Within WC, B11 TiAu is found to have a density of states within about 0.2 eV of the Fermi level of 0.539 states/eV per atom and a mean Fermi velocity of 4.167 10⁵ m/s.

SmIr3B (Pm-3m) (+1.5% biaxial strain in the (001) plane) was studied in DFT (PBEsol), where its density equals 16.10 g/cm³, its mean distance to the nearest neighbour equals 2.285 Å, its shortest distance from B to its first shell of neighbours equals 2.085 Å, its longest distance from B to its first shell of neighbours equals 2.136 Å and its strain normal to the (001) plane equals -0.909 %.

LiCu2SbS4 (I-42m) was studied in SCAN0, where its calculated band gap equals 2.02 eV.

InAl5P2As4 (P3m1) (-1% equibiaxial strain in (0001)) was studied in hybrid DFT (HSE06), where its calculated smallest direct gap equals 2.059 eV, its median energy of the optical transitions equals 5.444 eV, its energy relative to the unstrained cell equals 2.692 meV/atom and its mean in-plane stress, positive in tension equals -1.709 GPa.

Within DFT (PBEsol), Hf2Ti2In (Pmmm) (ε_biax = +2% in the (001) plane, all other strains zero) (remark: doubtful) is found to have an energy relative to the unstrained cell of 10.45 meV/atom.

Within PET-MAD-S 1.6 (machine-learned potential), Zr4Fe2Pt2SbAs3 (C2) (-3% biaxial strain in the (100) plane) is found to have a volume of 18.1 Å³ per atom.

Within DFT (PBEsol), SrMgSb (I4/mmm) is found to have a volume of 28.8 Å³ per atom.

fcc Rn was studied in rVV10, where its hole mass (harmonic mean over directions) equals 0.836 m_e.